MACE-MPA-0 (machine-learned potential) run on PbSnNb2O6 (P4/mmm, No. 123) finished: formation energy from the elements = -2.02 eV per atom